Calculated properties

formula	method	partial atomic charge (Hirshfeld) on W in product 1 [e]	length of the newly formed C–O bond in the second product [Å]	Mayer bond order of the new C-O bond in the second product	q(C) (Hirshfeld, second product) [e]
the gas-phase oxygen transfer WOCl4 + CO → WCl4 + CO2	ωB97X-D3(BJ)	0.48	1.16	2.11	0.35